Calculated properties

SrMgZnGa<sub>2</sub> (space group I-4m2), ε<sub>biax</sub> = +1.5% in the (110) plane, all other strains zero by r²SCAN -> mean nearest-neighbour distance 2.791 Å, shortest Mg–neighbor distance in the first coordination shell 2.725 Å, maximum first-shell Mg–neighbour separation r<sub>max</sub> 2.725 Å
In<sub>4</sub>AlAs<sub>5</sub> (space group I-4), with the lattice vectors of In<sub>4</sub>AlP<sub>5</sub> by r²SCAN -> mean nearest-neighbour distance 2.465 Å, mean bond length between the As site and its 4 nearest neighbours 2.520 Å
Ga<sub>5</sub>PSb<sub>4</sub> (space group R3m), with the lattice vectors of In<sub>5</sub>PSb<sub>4</sub> by r²SCAN -> mean nearest-neighbour distance 2.729 Å, mean bond length between the Ga site and its 4 nearest neighbours 2.786 Å
MnTe (space group Cmc21), +2.4% uniaxial strain along [100], other dimensions held by PBEsol -> mean nearest-neighbour distance 2.673 Å, shortest Te–neighbor distance in the first coordination shell 2.673 Å, maximum first-shell Te–neighbour separation r<sub>max</sub> 2.688 Å
BaHfIrAl (space group F-43m) by r²SCAN -> mean nearest-neighbour distance 2.979 Å, lattice parameter along the a axis 6.880 Å, mean bond length between the Ba site and its 8 nearest neighbours 2.979 Å
Sc<sub>2</sub>NbAlC (space group P4/mmm), with the lattice vectors of Sc<sub>2</sub>ZrAlC by r²SCAN -> mean nearest-neighbour distance 2.429 Å, mean bond length between the Nb site and its 2 nearest neighbours 2.275 Å
NaLuSb<sub>2</sub>O<sub>6</sub> (space group R3), with the lattice vectors of NaLuBi<sub>2</sub>O<sub>6</sub> by r²SCAN -> mean nearest-neighbour distance 2.069 Å, mean bond length between the Sb site and its 6 nearest neighbours 2.242 Å
Nb3Zn2 (space group I4/mmm), on the lattice of Nb3Au2 by r²SCAN -> mean nearest-neighbour distance 2.809 Å, mean bond length between the Zn site and its 14 nearest neighbours 3.046 Å
Pb2Cd2SSe3 (space group Pm), +2.4% shear strain between [001] and [010] by HSE06 -> mean nearest-neighbour distance 2.838 Å, shortest Se–neighbor distance in the first coordination shell 2.805 Å, maximum first-shell Se–neighbour separation r<sub>max</sub> 3.077 Å
wurtzite zinc sulfide (space group P6<sub>3</sub>mc), under uniaxial strain of +2.25% in the [1-100] direction, other dimensions fixed by r²SCAN -> mean nearest-neighbour distance 2.348 Å, shortest Zn–neighbor distance in the first coordination shell 2.348 Å, maximum first-shell Zn–neighbour separation r<sub>max</sub> 2.359 Å
Li<sub>2</sub>Hg<sub>2</sub>PSb (space group R3m), with the lattice vectors of Li<sub>2</sub>Cd<sub>2</sub>PSb by PBEsol -> mean nearest-neighbour distance 2.647 Å, mean bond length between the Hg site and its 10 nearest neighbours 3.003 Å
CsRb<sub>2</sub>Na<sub>3</sub>P<sub>2</sub> (space group R-3m), with the lattice vectors of CsRb<sub>2</sub>Na<sub>3</sub>As<sub>2</sub> by HSE06 -> mean nearest-neighbour distance 3.119 Å, mean bond length between the P site and its 3 nearest neighbours 2.799 Å